Computed values

At the r2SCAN + transition-state theory with r2SCAN vibrations level, interstitial Cu in CuAl [C2/m] (cell with β = 125°) (remark: this method missed its lab check on diffusion in compounds; the path runs obliquely to this direction) shows a log10 of the defect's own diffusion coefficient in cm²/s at 300 °C (along a) of -15.9.

At the RPBE + transition-state theory with r2SCAN vibrations level, the Si adatom on Si/Ti-terminated FeB-type TiSi(010) (ideal cut) (remark: the same calculation in r2SCAN missed its lab check on pure metals' adatoms; this ideal face wouldn't be stable in equilibrium) shows a log10 of the defect's own diffusion coefficient in cm²/s at 300 °C (across [001]) of -6.4.